Simulation summary

interstitial H near the interface of GeO2 on Ge(110), 1.8 Å into the amorphous GeO2 from interface 2, bonded to 1 O at charge +1, bonded to 1 O at charge -1 / TASK (remark: one site in one model; a metastable level in HSE06; the H stays a proton, with its electrons on the stack's own atoms; the same calculation in HSE06 missed its lab check) / transition level above valence band of Ge (0/-1) 0.36 eV
interstitial H near the HfO2/Ge(001) interface, 0.4 Å into the Ge from interface 2, the lower (001) face of Ge against HfO2, bonded to 1 O at charge +1, bonded to 1 O at charge -1 / HSE06 hybrid DFT (remark: one site in one model; one charge is only metastable; includes a wider rearrangement of the stack; its rebonding leaves an atom further out short of a bond; the H stays a proton, with its electrons on the stack's own atoms; its depth differs with its charge; this method missed its lab check) / transition level above valence band of Ge (0/-1) -0.81 eV / transition level below conduction band of Ge (0/-1) 1.48 eV / transition level above valence band of amorphous HfO2 (0/-1) 0.98 eV / transition level below conduction band of amorphous HfO2 (0/-1) 4.58 eV
interstitial H near the interface of pseudomorphic Ge on Si(001), depth 5.8 Å in Ge (interface 1), bonded to 2 Ge in charge state +1 and to 1 Ge in charge state -1 / r2SCAN meta-GGA (remark: one site in one model; one charge is only metastable; the same calculation in HSE06 missed its lab check) / transition level above valence band of Ge (+1/-1) -0.18 eV
interstitial H near the SiO2/Ge(001) interface, on the a-SiO2 side, 2.4 Å from interface 2, bonds: 1 O at charge +1, 1 H at charge -1 / r2SCAN meta-GGA (remark: one site in one model; one charge is only metastable; the defect moves or rebonds away from this site; the same calculation in HSE06 missed its lab check) / transition level above valence band of Ge (0/-1) -0.87 eV